Computed values

| compound | symmetry | functional | net magnetic moment μ [μB per atom] |
|---|---|---|---|
| Mg2CdAs2 | P3m1 | hybrid DFT (HSE06) | 0.0 |